- amorphous HfO2 with 6.7 OH per 100 Å² of surface, reaction O-H* + HfCl4 → O-HfCl3* + HCl at a full inhibitor layer of 1,3-dimethylimidazol-2-ylidene (bound by IMe + H* → C5H9N2*; 0.8 per nm²), lateral cell area: 1.19 nm²: optB88-vdW//r2SCAN+rVV10 (remark: not checked against measurements; from a constrained structure, not a true saddle; one patch of a glass that a learned potential made; the products lie above the transition state) transition-state level, with the zero of energy at the separated reactants -1.68 eV, increase in TS energy caused by the inhibitor, relative to the uninhibited surface, each at its best site -0.19 eV
- clean TiN(100), reaction Mo(CO)6 → Mo(CO)5* + CO* at a full inhibitor layer of ethanol (bound by EtOH → C2H5O* + ½ H2; 6.7 per nm²), less one molecule per cell,, lateral cell area: 1.78 nm²: r2SCAN+rVV10 r‡(Mo–C) for the reacting atoms 2.49 Å, r‡(C–Ti) for the reacting atoms 2.64 Å
- amorphous SiO2 with 4.1 OH per nm², bis(1-dimethylamino-2-propoxo)copper adsorbed on a full inhibitor layer of (dimethylamino)trimethylsilane (bound by SiMe3(NMe2) + H* → SiC3H9* + C2H7N; 2.8 per nm²), 1.45 nm² cell: r2SCAN+rVV10 (remark: not checked against measurements; crowded by its periodic images; one patch of a glass that a learned potential made; the slab has a lower form) molecular adsorption energy, E(surface + molecule) − E(surface) − E(molecule) -0.70 eV
- clean copper (111) surface, reaction Ru(tmm)(CO)3 → Ru(tmm)(CO)2* + CO* (Ru(tmm)(CO)3 = tricarbonyl(trimethylenemethane)ruthenium) at a full inhibitor layer of aniline (bound by aniline → C6H6N* + ½ H2; 5.4 per nm²), less one molecule per cell,, at a gas pressure of 10 Pa, in a 1.48 nm² simulation cell: transition-state theory on optB88-vdW//r2SCAN+rVV10 (remark: not checked against measurements; a surface atom is drawn up, over an unknown barrier; from a constrained structure, not a true saddle; the final products' energy is unknown; with estimated vibrations) log10 of net reaction events per site per second at 150 °C, disregarding competing reactions -30.1, log10 of net reaction events per site per second at 250 °C, disregarding competing reactions -24.5, log10 of net reaction events per site per second at 350 °C, disregarding competing reactions -20.7
- bare Ru(0001), tris(acetylacetonato)ruthenium adsorbed on a full inhibitor layer of butanethiol (bound by BuSH → C4H9S* + ½ H2; 5.7 per nm²), 1.57 nm² cell, gas at 10 Pa: transition-state theory on r2SCAN+rVV10 (remark: not checked against measurements; with estimated vibrations) log10 θ_mol,eq (fractional, non-reactive) at 250 °C -9.2
- clean tungsten (110) surface, bis(acetylacetonato)dioxomolybdenum adsorbed on a full inhibitor layer of aniline (bound by aniline → C6H6N* + ½ H2; 2.7 per nm²), less one molecule per cell,, at a gas pressure of 10 Pa, in a 1.48 nm² simulation cell: transition-state theory on r2SCAN+rVV10 (remark: not checked against measurements; with estimated vibrations) log10 θ_mol,eq (fractional, non-reactive) at 250 °C 0.0